First-principles data

1. AlMeCl2 adsorbed on Ru(0001), with a quarter layer of O in hcp hollows (2×2), adsorbed without dissociation, 0.99/nm²: r²SCAN+rVV10 shortest interfacial Cl-Ru bond, adsorbate Cl to substrate Ru 2.64 Å, shortest interfacial Al-O bond, adsorbate Al to substrate O 1.77 Å, largest change in d(Al–Cl) from the free to the adsorbed molecule 0.179 Å, largest change in d(C–H) from the free to the adsorbed molecule 0.002 Å, largest change in d(Al–C) from the free to the adsorbed molecule 0.001 Å